We ran PBEsol (partly with r²SCAN force constants) + T-matrix and Boltzmann transport on Ge on Si's site in 3C-SiC (F-43m) (neutral, 1e20 defects/cm³) (remark: the same calculation in r2SCAN missed its lab check; may not be converged in the phonon mesh) and found that its reduction of the lattice thermal conductivity at 300 K is 50 % and its added thermal resistivity at 300 K is 2.0 m K/kW.